Calculated properties

## NaBC5 in P-6m2
G₀W₀@r²SCAN results
n-type Fermi surface complexity factor Nv*K* from G0W0: 4.7
me* (G0W0, lightest direction): 0.11 m_e
maximum eigenvalue of the G0W0 electron effective mass tensor: 1.96 m_e
assured electron complexity factor (G0W0): 4.7
assured G0W0 electron DOS effective mass: 0.44 m_e